{"formula": "orthorhombic RuB2", "sg": "Pmmn", "case": "molybdenum at the ruthenium position (Mo_Ru), 1 in 8", "xc": "AM05", "remark": "doubtful: the average over energy may be far from the value at the Fermi level itself, and can even change the other way", "N(E) within ~0.4 eV of E_F [states/eV per atom]": 0.203}
{"formula": "Ta3W4Mo2", "sg": "P-3m1", "xc": "r²SCAN+rVV10+SOC", "N(E) within ~0.4 eV of E_F [states/eV per atom]": 0.480}